r2SCAN predicts that a (110)-oriented surface of Gd-Ag-Zn compound Gd2AgZn (space group P4/mmm) (5.1 Å thin film) has an electronic DOS in a window of about ±0.2 eV centered on the Fermi energy of 0.915 states/eV per atom, a spin polarization around the Fermi energy of 31.84 % and a max. atomic spin moment ms of 7.484 μB.

HISS gives the Nb-Ir-Rh compound NbIr2Rh (space group P4/mmm) a K0 of 351 GPa.

PBEsol gives a neutral Al monovacancy in yttrium aluminum nitride Y6Al2N (space group Fm-3m) (36 atoms per supercell) an electronic DOS in a window of about ±0.4 eV centered on the Fermi energy of 0.858 states/eV per atom.

PBEsol gives the Ti-In compound Ti8In (space group I4/mmm) an elastic stiffness c33 of 133.3 GPa, an elastic stiffness c44 of 88.17 GPa, a ν_VRH of 0.314, an isotropic aggregate VP of 5.789 km/s, a polycrystalline transverse sound velocity of 3.012 km/s and an elastic Debye temperature θD of 389.5 K.

r2SCAN+rVV10 gives a (100)-oriented surface of calcium scandium selenide CaScSe2 (space group P4/nmm) (6.0 Å thin film) a surface formation energy of 1.04 J/m².

HSE06 gives the potassium thallium selenide KTlSe2 (space group I4/mcm) a calculated largest eigenvalue gap in the neighborhood of the Fermi level of 1.970 eV and a calculated highest occupied to lowest unoccupied eigenvalue gap of 1.970 eV.

BEEF-vdW predicts that a neutral Nb monovacancy (site 1 of 2) in platinum titanium niobium sulfide PtTiNb2S8 (space group P3m1) (vs. pure elements, 36 atoms/cell) (remark: doubtful: it includes the strain energy of another functional's geometry) has a defect formation energy of 4.86 eV.

PET-OMAD-S+D3(BJ) (machine-learned potential) gives KNa2Au3AsP (space group R3m) a K0 of 42 GPa.

r2SCAN gives the (110) surface of TaW2Mo (space group P4mm) (4.5 Å film) a surface formation energy of 3.23 J/m².

r2SCAN gives neutral Li at an interstitial site in β-ferrous sulfate (48 atoms per supercell) a total spin moment per cell of 31 μB and a max. atomic spin moment ms of 3.445 μB.

HSEsol predicts that the ordered Rb0.5K0.5Au(010) surface (space group Amm2) (4.7 Å thin film) has an electron affinity of 1.45 eV.

rev-vdW-DF2 predicts that a 2D sheet of 1T-tantalum disulfide (N = 3 layers) has a cleaving energy of 0.44 J/m².

HSE06 gives BaLaNO (space group R3m) an atomic volume of 19.8 Å^3/atom.

r2SCAN predicts that a Sr substitutional on Rb in rubidium lanthanum thallium bromide RbLaTl2Br6 (space group R3) (1/4 substitution) has a unit-cell parameter a of 8.350 angstrom, a c-axis length of 20.34 angstrom, a mean dopant–neighbour distance over the 6 closest atoms of 3.079 angstrom and a change in average atomic volume of -2.631 %.

PBEsol gives an I substitutional on S in HfZrCS (space group P6_3mc) (1/8 substitution) (remark: doubtful) an electronic DOS in a window of about ±0.4 eV centered on the Fermi energy of 0.251 states/eV per atom.

HSE06 gives a K substitutional on Ca in K2NiF4-type dicalcium silicate (1/10 substitution) (remark: doubtful: a missing or small moment may come from starting with too little spin, or none) a calculated largest eigenvalue gap in the neighborhood of the Fermi level of 6.146 eV, a total spin moment per cell of 0.000 μB and a max. atomic spin moment ms of 0.000 μB.

PBEsol gives the gold copper silicide Au2Cu8Si (space group C2/m) a ΔEf of -0.05 eV per atom.

LAK predicts that the Nb-Ru compound Nb5Ru (space group Cmmm) (remark: doubtful: it includes the strain energy of another functional's geometry) has a ΔEf of -0.13 eV per atom.

r2SCAN predicts that a Nb substitutional on Ta (site 4 of 4) in a sheet of tantalum tungsten selenide Ta4WSe10 (1/8 substitution) has a substitution energy of -0.19 eV.

r2SCAN gives Ba3SrZr2S4Te4 (space group Amm2) a ΔEf of -2.00 eV per atom.

HSE06 gives a (10-11)-oriented surface of sodium thorium arsenide Na2ThAs2 (space group P-3m1) (6.9 Å thin film) a calculated minimum direct energy gap of 0.863 eV.

PBEsol predicts that a Cr substitutional on Mn in Mn-Al compound Mn2Al5 (space group R-3m) (1/8 substitution) has a unit-cell parameter a of 4.182 angstrom, a c-axis length of 18.62 angstrom, a mean dopant–neighbour distance over the 11 closest atoms of 2.617 angstrom and a change in average atomic volume of 0.607 %.

PBEsol+DMFT gives a (100)-oriented surface of tin manganese telluride Sn2MnTe4 (space group C2/m) (6.8 Å thin film) a calculated Eg of 0.00 eV.

BEEF-vdW gives Sc3CoZn2 (space group P4/mmm) (remark: doubtful: it includes the strain energy of another functional's geometry) a ΔEf of -0.36 eV per atom.

SevenNet-l3i5 (machine-learned potential) predicts that Mo substituting for Al in B20 PtAl (space group P213) (1 in 16) has a substitution energy of 2.59 eV.

r2SCAN+SOC predicts that the Ti-Ir-Zn-Ga compound TiIrZnGa (space group F-43m) has a calculated Eg of 0.39 eV.

MACE-MPA-0 (machine-learned potential) gives the La-Au-In compound LaAu2In (space group P6_3/mmc) a ΔEf of -0.72 eV per atom.

HSE06 predicts that an As substitutional on Te (site 6 of 6) in cadmium mercury zinc telluride Cd3HgZn2Te6 (space group P3m1) (As doping level: 4.17%) has a calculated highest occupied to lowest unoccupied eigenvalue gap of 0.000 eV.

r2SCAN+SOC predicts that LaRuNAs (space group P4/nmm) has an electronic DOS in a window of about ±0.2 eV centered on the Fermi energy of 0.367 states/eV per atom.

HSEsol predicts that a neutral Sc monovacancy in Sc-Cu-Ga compound Sc2CuGa2 (space group P4/mbm) (30 atoms per supercell) has an electronic DOS in a window of about ±0.4 eV centered on the Fermi energy of 0.537 states/eV per atom.

PET-OMAD-S+D3(BJ) (machine-learned potential) predicts that TaTe4Cl (space group C2/c) has a Hill-averaged shear modulus GH of 17.13 GPa, an E_VRH of 44.76 GPa, a frequency of the highest optical mode at Γ in the computed cell of 219.1 1/cm and a ν_VRH of 0.306.

LAK gives a neutral Al antisite on the Ru site in Ru-Cu-Al compound RuCuAl3 (space group I4mm) (vs. pure elements, 25 atoms/cell) (remark: doubtful: it includes the strain energy of another functional's geometry) a defect formation energy of 2.91 eV.